DFT results

Compound, Symmetry, Functional, Remark, Highest Γ-point phonon frequency [cm⁻¹]
hexagonal MoWS4, P-6m2, PBE+D3(BJ), without LO-TO splitting, 467